Simulation summary

* TiCuZnIn in Pmmm: HSE06 hybrid DFT (remark: doubtful: it relaxed to a cell whose proportions differ from the given one's by over 8%) electronic DOS in a window of about ±0.2 eV centered on the Fermi energy 0.507 states/eV per atom, avg. Fermi velocity vF 4.850 10⁵ m/s, G_VRH 46.34 GPa, isotropic Young's modulus in the Voigt–Reuss–Hill (VRH) scheme 121.0 GPa, νH 0.305, isotropic aggregate VP 4.709 km s⁻¹
* Ba₅Sr₃Au₄ intermetallic in Cm: DFT (PBEsol) bulk modulus B0 14 GPa
* magnesium yttrium silver silicide (Mg₃Y₃AgSi₂) in P6̄2m: DFT (PBEsol) lowest optical phonon frequency at Γ (imaginary shown as negative) 111.7 cm-1
* Rb₃PSe₄ in I4̄3m: PET-OMAD-S (machine-learned potential) ΔHf -0.82 eV per atom